Simulation summary

Within r2SCAN + Landauer transport, Mg solute at the bcc Mo Σ3 (110) twist boundary (substituting for Mo, 4.75 solute atoms per nm²) (remark: this method missed its lab check on pure metals' clean boundaries; the solute hardly binds there; the solute's site lies off the boundary plane; may not be converged) is found to have an increase in resistance-area product over the clean boundary of 0.446 fΩ m², an area-specific resistance of 1.21 fΩ m², a mean electron reflectance of 58.3 % and a specific Landauer conductance (per unit area) of 0.4829 ×10¹⁵ S/m².
Within r2SCAN + Landauer transport, Co solute at the fcc Cu Σ7 (321)[-111] STGB (substituting for Cu, 1.05 solute atoms per nm²) (remark: this method missed its lab check on pure metals' clean boundaries; the solute hardly binds there; the solute's site lies off the boundary plane; the functionals differ widely on the added resistance; what a magnetic solute adds depends strongly on the functional; may not be converged) is found to have an increase in resistance-area product over the clean boundary of 0.029 fΩ m², an area-specific resistance of 0.185 fΩ m², a mean electron reflectance of 17.5 % and a specific Landauer conductance (per unit area) of 0.9442 ×10¹⁵ S/m².
Cl at the Σ = 9 (114)[1-10] symmetric tilt grain boundary in bcc W (interstitial, 4.69 solute atoms per nm²) was studied in LAK + Landauer transport (remark: the same calculation in r2SCAN missed its lab check on pure metals' clean boundaries; the solute changed the boundary's structure; the functionals differ widely on the added resistance; may not be converged), where its increase in resistance-area product over the clean boundary equals 0.34 fΩ m², its area-specific resistance equals 1.88 fΩ m², its mean electron reflectance equals 59.0 % and its specific Landauer conductance (per unit area) equals 0.3136 ×10¹⁵ S/m².
F at the Σ9 (114)[1-10] symmetric tilt grain boundary in fcc Ir (substituting for Ir, 0.8 solute atoms per nm²) was studied in r2SCAN + Landauer transport (remark: this method missed its lab check on pure metals' clean boundaries; a lower structure may exist; may not be converged), where its increase in resistance-area product over the clean boundary equals 0.003 fΩ m², its area-specific resistance equals 0.553 fΩ m², its mean electron reflectance equals 53.0 % and its specific Landauer conductance (per unit area) equals 0.9596 ×10¹⁵ S/m².
Within PBEsol + Landauer transport, the hcp Ru (11-24)[1-100] symmetrical tilt grain boundary containing F (substituting for Ru, 1.55 solute atoms per nm²) (remark: the same calculation in r2SCAN missed its lab check on pure metals' clean boundaries; may not be converged) is found to have an increase in resistance-area product over the clean boundary of 0.032 fΩ m², an area-specific resistance of 0.773 fΩ m², a mean electron reflectance of 57.6 % and a specific Landauer conductance (per unit area) of 0.7447 ×10¹⁵ S/m².
Within LAK + Landauer transport, molybdenum substituting for Cu at the (211) twin boundary in θ-CuAl2 (1.36 solute atoms per nm²) (remark: the same calculation in r2SCAN missed its lab check on pure metals' clean boundaries; may include another fault beside the boundary; may not be converged) is found to have an increase in resistance-area product over the clean boundary of 0.131 fΩ m², an area-specific resistance of 1.08 fΩ m², a mean electron reflectance of 50.1 % and a specific Landauer conductance (per unit area) of 0.4649 ×10¹⁵ S/m².
Within LAK + Landauer transport, Si at the Σ19 symmetric tilt GB in fcc Al with boundary plane (331) and tilt axis [1-10] (substituting for Al, 5.75 solute atoms per nm²) (remark: the same calculation in r2SCAN missed its lab check on pure metals' clean boundaries; may not be converged) is found to have an increase in resistance-area product over the clean boundary of 0.014 fΩ m², an area-specific resistance of 0.397 fΩ m², a mean electron reflectance of 34.8 % and a specific Landauer conductance (per unit area) of 0.8771 ×10¹⁵ S/m².
the MnP-type NiSi (101) twin boundary with Mo in place of Ni (0.99 solute atoms per nm²) was studied in LDA + Landauer transport (remark: the same calculation in r2SCAN missed its lab check on pure metals' clean boundaries; a lower structure may exist; what a magnetic solute adds depends strongly on the functional; the functionals differ on the solute's moment; may not be converged; its magnetic state is unsure), where its increase in resistance-area product over the clean boundary equals 0.12 fΩ m², its area-specific resistance equals 1.70 fΩ m², its mean electron reflectance equals 51.9 % and its specific Landauer conductance (per unit area) equals 0.3055 ×10¹⁵ S/m².